First-principles data

formula & space group & system & functional & remark & theoretical energy band gap [eV] & observed \\
\hline
(010) HfTi₂SiO₈ surface & No. 44 & 9.7 Å slab & N12-SX & - & 2.8 & - \\
Bi₄STe₂Se₃ & No. 8 & - & rev-vdW-DF2 & - & 0.3 & - \\
Mo₂STe₃ & No. 12 & nanosheet, thickness of 3 layers & HISS+SOC & - & 1.1 & - \\
Hf3ZrMn4Rh4Ge4 & P-43m & - & LC-ωPBE & - & 4.9 & - \\
(010) InAlBP₃ surface & No. 44 & 5.5 Å slab & DFT-HSE06 & - & 0.0 & - \\
In₂GaPAs₂ & No. 6 & - & DFT-HSE06 & - & 0.9 & - \\
(110) Zr₄WZn₃ surface & No. 123 & 7.1 Å slab & DFT-PBEsol & - & 0.0 & - \\
CaPdSn₂ & No. 63 & - & PBEsol+DMFT & - & 0.0 & - \\
(112̄0) InAl₃PAs₃ surface & No. 160 & 6.1 Å slab & DFT-r2SCAN & - & 0.8 & - \\
(100) VTe₄ surface & No. 124 & 19.1 Å slab & DFT-HSE06 & - & 0.0 & - \\
Al₂Te₂S₃ & No. 12 & - & PBE0 & - & 1.9 & - \\
Ta₅Nb₄Pt & - & slab model of the (110) surface, thickness ≈ 9 Å, indexed as {110} in the underlying cubic cell, Zr substituted for the outermost Nb & DFT-HSE06 & - & 0.0 & - \\
MnAg₈Cu₂ & No. 12 & - & HISS & - & 0.0 & - \\
MgIr2Zn6 & R-3m & (11-20) surface, 14.6 Å film & DFT-HSE06 & - & 0.0 & - \\
ZrSnPtS₆ & No. 8 & - & HSE03 & - & 1.8 & - \\
(100) SrAs surface & No. 71 & 11.4 Å slab & DFT-r2SCAN & - & 0.1 & - \\
Ti2As & Pnma & - & DFT-HSE06 & - & 0.0 & - \\
CdHg2Zn2Se5 & Imm2 & (100) surface, 6.2 Å film & DFT-HSE06 & - & 1.7 & - \\
(100) LaRhSi₂ surface & No. 11 & 8.8 Å slab & r2SCAN+SOC & - & 0.0 & bulk LaRhSi2 (oC16 (CeNiSi2 type), Cmcm): band gap 0 eV (a metal, no gap) \\
La3Cr2N6 & I4/mmm & (101) surface, 3.7 Å film & HISS & - & 0.0 & - \\
(112̄0) Hf₂ZrNbN₄ surface & No. 187 & 4.6 Å slab & DFT-HSE06 & - & 0.0 & - \\
Ni₄MnFe₃ & No. 139 & - & DFT-HSE06 & - & 0.0 & - \\
(010) In₂AlSb₃ surface & No. 8 & 8.6 Å slab & DFT-PBEsol & - & 0.0 & - \\
(100) Cs₂MoOF₅ surface & No. 107 & 12.9 Å slab & HSEsol & - & 3.0 & - \\
PbGeI₄ & No. 12 & - & HISS+SOC & - & 2.4 & - \\
Sc2NiAg & P4/mmm & (110) surface, 4.5 Å film & DFT-HSE06 & - & 0.0 & - \\
CaPdAs₂ & No. 63 & - & DFT-HSE06 & - & 0.0 & - \\
(001) CaPdIn₂ surface & No. 63 & 3.9 Å slab & DFT-r2SCAN & - & 0.0 & - \\
Mg₃Ir₂Ag & - & slab model of the (110) surface, roughly 11 angstroms thick, using the ordered phase's crystallographic axes & HISS & - & 0.0 & - \\
BeHg₃S₄ & No. 215 & - & MGGAC & - & 1.4 & - \\
(112̄0) La₂PTe surface & No. 160 & 4.2 Å slab & DFT-r2SCAN & - & 0.0 & - \\
(110) Ca₂ZnO₃ surface & No. 36 & 11.2 Å slab & DFT-r2SCAN & doubtful: the cells may differ in a second way, such as a distortion that only some of them made, so their differences needn't come from the stated change & 2.3 & - \\